First-principles data

* B at the Σ3 (110) twist grain boundary in bcc Mo, interstitial, 4.75 solute atoms per nm²: DFT (r2SCAN) shortest B-Mo distance 2.09 Å, Bader charge of the B solute -0.99 e, expansion normal to the boundary, relative to the clean one 0.25 Å